crystal; space group; case; theory; density of states within about 0.4 eV of the Fermi level [states/eV per atom]
hexagonal intermetallic Ti3Co2Al3; P-62m; Ti_Co× defect, periodic cell with 24 atoms; HISS; 0.462